* orthorhombic Cu3PS2Se2 (Pmn21), Sb dopant on a Se site (Sb_Se) (site 1 of 2), 1 in 8: HSE06 (remark: doubtful: it includes the strain energy of another functional's geometry) substitution energy 1.59 eV
* V2GaC (P63/mmc), S substituting for C, 1 in 8: HSE06 (remark: doubtful: it includes the strain energy of another functional's geometry) substitution energy 1.55 eV
* trigonal Ga5AlAs4Sb2 (P3m1), Si dopant on a Sb site (Si_Sb) (next to 4 Ga), 1 in 8: r²SCAN substitution energy 0.41 eV
* Mo2S3Te (P-3m1), Br substituting for Te, 1 in 6: r2SCAN+D3(BJ) substitution energy 0.26 eV
* Sc3RuGa3Ge2 (P31m), Lu substituting for Sc, 1 in 9: optB88-vdW (remark: doubtful: it includes the strain energy of another functional's geometry) substitution energy 0.07 eV
* Pt2AuZn7 (P3m1), Al substituting for Pt (8-fold site), 1 in 6: PBEsol substitution energy 1.43 eV
* monoclinic ZnWO4 (P2/c), Bi dopant on a W site (Bi_W), 1 in 8: PBEsol (remark: doubtful: two programs disagree under PBEsol) substitution energy 7.56 eV
* Cu3Au-type TiPt3, Ba dopant on a Ti site (Ba_Ti), 1 in 8: MS1 (remark: doubtful: it includes the strain energy of another functional's geometry) substitution energy 4.18 eV